Calculated properties

| formula | space group | system | functional | remark | result |
|---|---|---|---|---|---|
| Ge | - | W on a lattice site, total magnetization (μB): 2 for q = 0, 1 for q = -1 | HISS | the spin is unsure; such barriers missed their lab check, and real ones can be far lower | classical electron trapping barrier from configuration-coordinate potential energy curves, defect charge 0 before capture 0.01 eV; Marcus activation energy for electron capture by the defect in charge state 0 0.01 eV |
| TS4 for the aqueous cleavage of the Si-N bond in the SiF3-NHSiH3 cluster model of silicon nitride by HF2⁻ | - | 2 further explicit waters, etchant at 1 mol/L, associative path; at this point: Si-N breaks | B3LYP-D4/C-PCM | - | length of the Si–N bond to the leaving group 3.206 Å; unsigned wavenumber of the imaginary mode 72 1/cm |
| Mg and Ti co-doped wurtzite GaN (8.33% and 8.33% of cation sites, respectively) | - | (0001) film, +2% biaxial strain, Ga40Mg4Ti4N48 SQS cell, homogeneous polarization switching via the h-BN-like structure | DFT (r2SCAN) | the same calculation in r2SCAN+rVV10 missed its lab check; real films switch at far lower fields | ideal coercive field from the steepest point of the switching energy profile, forward 28.8 MV/cm; intrinsic coercive field for backward switching, from the steepest slope of the energy path 27.8 MV/cm |
| orthorhombic C1 N4 Si2 | Aea2 | W replacing C, at chemical potentials of -1.76 eV (W) and 0 eV (C) with respect to the elemental reference phases | r2SCAN with HSE06 band edges | the host itself is unstable; the chemical potentials are unsure; not converged with the cell's size; an unsure finite-size correction; not checked against measurements | defect formation energy ΔH_D,q (q = -3, E_F = E_V) 16.91 eV; defect formation energy ΔH_D,q (q = -4, E_F = E_V) 22.48 eV |
| amorphous In-Ga-Zn-O (In:Ga:Zn = 2:1:3) | - | Zn atom (neighbours O at 1.92, 1.96 and 2.08 Å; nearest metal Zn at 2.64 Å; 1.59 Å from the defect) with the most spin in its sphere at an O vacancy with one H 3.5 Å away (charge 0; as H on metal; the missing O was bonded to 1 Ga and 3 Zn; the metals nearest to the vacant site are Zn at 1.6 Å, Zn at 2.0 Å, Zn at 2.0 Å, Zn at 2.2 Å and Zn at 3.2 Å) | DFT (r2SCAN) | not checked against measurements; a learned potential made the glass; the isotropic part lacks core polarization; this form is never the stable one in HSE06 | ⁶⁷Zn isotropic hf coupling 307 MHz; principal ⁶⁷Zn HFCC (smallest in magnitude) 296 MHz; intermediate-magnitude principal value of the ⁶⁷Zn hyperfine tensor 297 MHz; largest-magnitude ⁶⁷Zn A-tensor principal component 326 MHz |
| CH3 adsorbed on Si-terminated MnP-type RhSi(011) (axes b < a < c) precovered with 4.4 CH2CHCH2 per nm² | - | slab area 1.58 × 10⁻¹⁴ cm² per cell | rev-vdW-DF2 | the layer rearranges into a higher form than its reference, and a lower one may exist | smallest bond length between C of the adsorbate and Si of the surface 1.91 Å; carbon–hydrogen bond length in the adsorbate 1.10 Å |
| single hydrogen atom at an oxygen vacancy site in amorphous In-Sn-Zn oxide, cation ratio In:Sn:Zn = 4:1:1 | - | - | HISS | a learned potential made the glass; not checked against measurements; leaves out levels buried in the valence band; some of its traps are shallow in r2SCAN, and may ionise in a larger cell | standard deviation across sites of the occupied Kohn–Sham defect state energy, in the -1 charge state 0.73 eV |
| Ag/Cu(110) (single adatom, 1.5% biaxial tensile strain) | - | - | transition-state theory on PBEsol with r2SCAN+rVV10's prefactor | not checked against measurements | site-to-site jump frequency per path along the second-easiest direction at 25 °C 1.7e-06 s⁻¹; site-to-site jump frequency per path along the second-easiest direction at 100 °C 0.0076 s⁻¹; site-to-site jump frequency per path along the second-easiest direction at 250 °C 110 s⁻¹; site-to-site jump frequency per path along the second-easiest direction at 400 °C 22000 s⁻¹ |
| SiH2Cl2 adsorbed on a bare RuO2(110) slab | - | non-dissociative adsorption, θ = 0.85 nm⁻² | vdW-DF2 | at best metastable, as a reacted form is lower in r2SCAN+rVV10 | shortest Cl_ads–Ru_surf bond distance 2.75 Å |
| (10-10) surface of β-Si3N4 terminated by NH2 (4.5 nm⁻²) and NH (4.5 nm⁻²) | - | etch step (*N)2SiF2 + HF(g) + HF(g) → (*N)SiF3 + *NH + HF(g) (HF breaking the Si-N back bond, with a second HF as the proton's relay; once the site has reacted with 1 HF), simulation box with 1.32 nm² in-plane area | RPBE//r2SCAN+rVV10 | not checked against measurements; a proton is already shared or passed in the adsorbed state | energy change on co-adsorbing the two unreacted molecules (negative means bound) -1.12 eV |
| beta-Ga2O3 | - | complex of the O vacancy and Sn replacing Ga, on a 6-coordinated Ga (⟨Ga–O⟩ = 2.00 Å) and a 4-coordinated O (⟨O–Ga⟩ = 2.01 Å), M = 1 μB (q = +2) and 0 μB (q = +1), metastable structure at q = +2, +1 | hybrid DFT (HSE06) | one charge is never the lowest (negative U); the pair isn't bound at some charges; such barriers missed their lab check, and real ones can be far lower | Marcus activation energy for electron capture by the defect in charge state +2 0.05 eV |
| amorphous In-Ga-Zn-O (In:Ga:Zn = 4:1:1) | - | Ga atom (bonded to 4 O at 1.79 to 1.89 Å), pristine, quenched model 6 | LAK on r2SCAN geometries | such values missed their lab check; a learned potential made the glass | ⁷¹Ga quadrupole coupling C_Q (eQV_zz/h) 21.4 MHz |
| isolated Mg adatom on Cl-covered Si(111) (Cl bound 1:1 to the top-layer Si atoms) | - | - | rev-vdW-DF2 | the same calculation in r2SCAN+rVV10 missed its lab check on barriers; the adatom is metastable, as it's lower once it enters or rearranges the surface | adatom migration barrier for hopping in the most favorable direction 0.288 eV |
| Ru/Ti(0001) (single adatom, 3% biaxial tensile strain) | - | - | transition-state theory on r2SCAN+rVV10 with PBEsol's prefactor | not checked against measurements; the prefactor is assumed, and may be tenfold off | rate per path of the adatom exchange mechanism with a surface-layer atom at 25 °C 0.0084 s⁻¹; rate per path of the adatom exchange mechanism with a surface-layer atom at 100 °C 6.8 s⁻¹; rate per path of the adatom exchange mechanism with a surface-layer atom at 250 °C 14000 s⁻¹; rate per path of the adatom exchange mechanism with a surface-layer atom at 400 °C 960000 s⁻¹ |
| Al1 N1 | - | complex of the N vacancy and Y replacing Al, charge -2, spin 1/2, about Cs symmetry, nucleus: N with 4 Al at 1.86 to 1.99 Å, 3.53 Å from the atom with the most spin, mean of 2 alike | hybrid DFT (HSE06) | the sign means little, as η is near 1 | C_Q(¹⁴N) -0.27 MHz; asymmetry parameter of the electric-field-gradient (EFG) tensor 0.92 |
| hafnon (HfSiO4) | - | complex of an interstitial H atom and Y replacing Hf, charge +1, spin 1/2, about C1 symmetry, nucleus: Hf with 8 O at 2.05 to 2.30 Å, 2.18 Å from the atom with the most spin | DD-PBE0 on HSE06 geometries | - | ∫(ρ↑ − ρ↓) dV over the atom's Voronoi cell -0.013 electrons |
| the reaction Co(CH2CHCH2)(CO)3* + H* → Co(CO)3* + CH3CHCH2* on Co/Si-terminated CoSi2(110) | - | - | harmonic transition-state theory on r2SCAN+rVV10//rev-vdW-DF2 | the same calculation in rev-vdW-DF2 missed its lab check on barriers; the path may rise further; only an estimate, as no saddle converged | log10(k_rev/s⁻¹) at 300 °C, per site at unit coverages -17.5 |
| hexagonal BN | - | Si replacing B, at the measured lattice, charge 0, spin 1/2, about C3v symmetry, nucleus: B with 3 N at 1.45 Å, 3.28 Å from the atom with the most spin, mean of 3 alike | hybrid DFT (HSE06) | in a test radical the isotropic part was over 25% off the all-electron value | smallest-magnitude principal value of the ¹¹B hyperfine tensor 0.72 MHz; ¹¹B principal hyperfine component A_2 (intermediate in magnitude) -1.96 MHz; ¹¹B principal hyperfine component A_zz (largest in magnitude) -2.60 MHz; core-polarization correction to the ¹¹B Fermi-contact hyperfine coupling 0.20 MHz |
| transition state for conversion of SiClI3 and HI into SiI4 and HCl by homogeneous vapor-phase protonolysis | - | reaction path with spin multiplicity 1 | ωB97X-D3(BJ) | - | interatomic distance R(H-Cl) of the incipient bond 1.42 Å; Mayer bond order of the forming H-Cl bond 0.64 |
| the reaction Rh(EtCp)(cod)* → Rh(cyclo[CCH2CH2CHCHCH2CH2CH])(EtCp)* + H* on Rh(211) precovered with 1.1 (EtCp) per nm² | - | 1.78 nm² cell, cod: 1,5-cyclooctadiene | optB88-vdW//rev-vdW-DF2 | the same calculation in rev-vdW-DF2 missed its lab check on clean surfaces' barriers; DFT didn't follow the whole path | apparent activation energy relative to the gas-phase reactant -2.19 eV |
| bilayer of BiTeCl (Te-Bi-Cl from the bottom) on BiTeCl (Cl-Bi-Te from the bottom) in AcB AcB stacking | - | bottom-up stacking notation, uppercase anions | rev-vdW-DF2 | not checked against measurements; sensitive to the choice of valence shells | total energy minus that of the AcB CbA stacking -17.92 meV per unit cell; interlayer spacing d (between the facing atomic planes) 3.088 Å |
| c-In2O3 | - | complex of the O vacancy and Sn replacing In, In site in a shell of 6 O, mean radius 2.19 Å, charge states +2 and +1 with net moments of 1 μB and 0 μB respectively | hybrid DFT (HSE06) | one charge is never the lowest (negative U); the pair isn't bound at some charges | configuration-coordinate difference ΔQ between the q = +2 and q = +1 equilibrium geometries 3.36 amu^½ Å; largest atomic displacement between the +2 and +1 charge states 0.23 Å |
| 4H-SiC | P6_3mc | Cr replacing C, 4H structure, k-site C replaced by Cr, charge-neutral, spin state 2S = 2, relaxed to an off-site interstitial-plus-vacancy-type configuration, average over all directions | HSE06 (partly with r2SCAN force constants) + T-matrix and Boltzmann transport | the same calculation in r2SCAN missed its lab check; leaves out scattering by the defect's spin or reorientation; rough, as it's largely extrapolated to long waves; from a small supercell, whose images affect the defect strongly | lattice thermal conductivity κ_L (300 K, 1e21 defects/cm³) 63.4 W/m·K |
| GaMe3 adsorbed on α-cristobalite SiO2(101) with 4.9 Cl per nm² | - | coverage 0.61 per nm², reacted: split into GaC2H6Cl (with Cl from the surface, unbound) and CH3 (on Si), 1 Ga-C bond opened | rev-vdW-DF2//r2SCAN+rVV10 | not checked against measurements; other products may be lower | energy change on reactive adsorption of the gas-phase molecule (negative if exothermic) -1.14 eV |
| amorphous In-Ga-Zn-O (In:Ga:Zn = 1:2:1) | - | Ga atom (bonded to 4 O; 3.38 Å from the defect) at an O vacancy holding one H (charge -1; as H on metal; the missing O was bonded to 1 In, 1 Ga and 1 Zn; nearest metals Zn at 1.7 Å, Ga at 1.9 Å, In at 2.6 Å, Ga at 3.0 Å and Ga at 3.4 Å) | DFT (r2SCAN) | not checked against measurements; a learned potential made the glass; it may ionize in a larger cell; metals trap two of the electrons, and in HSE06 such forms are almost never as stable as charge +1; without the cell's charged background, about 0.2 eV higher per unit of positive charge; with the core hole its sign may differ | Ga 1s BE shift (initial state only) vs. mean Ga BE of the defect-free film 0.00 eV; initial-state Ga 1s core-level binding energy shift relative to the same atom in the defect-free structure -0.36 eV |
| gaseous HfMe | - | name: methylhafnium | binary-encounter-Bethe (BEB) theory on G0W0 levels//ωB97X-D3(BJ) | not checked against measurements | total cross section for ionization by electron impact at 50 eV 10.8 Å²; total cross section for ionization by electron impact at 70 eV 10.5 Å²; total cross section for ionization by electron impact at 100 eV 9.64 Å²; total cross section for ionization by electron impact at 200 eV 7.12 Å²; total cross section for ionization by electron impact at 500 eV 3.99 Å²; total cross section for ionization by electron impact at 1000 eV 2.37 Å² |
| Si substituting for Mo at the coincidence interface of tetragonal MoSi2(110) with Ti(0001) | - | substituting on the most compressed Mo site, one antisite atom per 0.71 nm², matched at 4:9 surface cells, rotated by 0.1°, Ti strained by 2.8% and 2.5% | DFT (r2SCAN) | not checked against measurements; an idealized interface, with no sites tried inside the Ti | impurity segregation energy with respect to a substitutional lattice site in bulk MoSi2 (negative if bound) -0.99 eV |
| Ga1 N1 | - | complex of Zn replacing Ga and B replacing Ga, charge 0, spin 1/2, about C1 symmetry, nucleus: Ga with 4 N at 1.89 to 1.95 Å, 1.94 Å from the atom with the most spin | hybrid DFT (HSE06) | - | nuclear quadrupole coupling constant (NQCC) of gallium-69 -19.3 MHz; asymmetry parameter of the electric-field-gradient (EFG) tensor 0.84; ∫(ρ↑ − ρ↓) dV over the atom's Voronoi cell -0.005 electrons; site-projected net spin of s character (PAW sphere) -0.005 electrons; atomic p spin population ρ_p (PAW sphere) -0.011 electrons; d-projected spin magnetization within the atom's PAW sphere 0.009 electrons |
| CuBr(110) | - | reaction Cu* + PMe3(g) → Cu(PMe3)* at a top Cu atom (originally bonded to 3 Br), 1.78 nm² cell | RPBE//r2SCAN+rVV10 | not checked against measurements; the whole slab distorted, so it may not be the real surface | reaction energy of ligand uptake -0.68 eV |
| Hf1 O4 Zr1 | Pc | complex of an interstitial H atom and Ga replacing Hf, polar orthorhombic phase, Hf and Zr in alternate (001) planes, charge -1, spin 1/2, about C1 symmetry, nucleus: O with 1 Ga at 1.99 Å, 2 Zr at 2.17 to 2.21 Å and 1 Hf at 2.23 Å, 1.99 Å from the atom with the most spin | hybrid DFT (HSE06) | this charge is never the stable one; the sign means little, as η is near 1 | ¹⁷O quadrupole coupling constant -1.42 MHz; asymmetry parameter of the electric-field-gradient (EFG) tensor 0.99 |
| amorphous InGaZnO4 | - | Ga atom (with a share of the trapped electrons; neighbours O at 1.92, 1.93 and 1.97 Å; nearest metal Zn at 2.63 Å; 1.55 Å from the defect) at an O vacancy holding one H (charge -1; as H on metal; the missing O was bonded to 1 In, 2 Ga and 1 Zn; nearest metals Ga at 1.5 Å, Zn at 1.7 Å, In at 2.4 Å, Ga at 2.5 Å and Ga at 2.9 Å) | LAK ΔSCF on r2SCAN geometries | not checked against measurements; a learned potential made the glass; it may ionize in a larger cell; metals trap two of the electrons, and in HSE06 such forms are almost never as stable as charge +1; without the cell's charged background, about 0.2 eV higher per unit of positive charge | Ga 2p core-level binding energy shift relative to the Ga average in the defect-free film -0.47 eV |
| gaseous AlF2Br | - | name: bromodifluoroaluminium | binary-encounter-Bethe (BEB) theory on G0W0 levels//ωB97X-D3(BJ) | this method missed its lab check | total electron ionization (EI) cross-section maximum 8.28 Å² |